According to DFT (r2SCAN), an O atom (bonded to 1 In and 2 Zn; 2.50 Å from the defect) at interstitial H (charge -1; as H on metal; nearest metals Zn at 1.7 Å, Zn at 1.8 Å, Zn at 2.9 Å, In at 3.0 Å and Ga at 3.6 Å) in amorphous InGaZnO4 of low density (5.24 g/cm³) (remark: not checked against measurements; a learned potential made the glass; usually not the lowest form at this charge; includes a lasting rearrangement of the glass; without the cell's charged background, about 0.2 eV higher per unit of positive charge; with the core hole its sign may differ) has an O 1s binding energy shift in the initial-state approximation, relative to the O mean in the pristine film of -0.71 eV and a ΔEB(O 1s, initial state) with respect to the same site in the defect-free cell of -0.41 eV.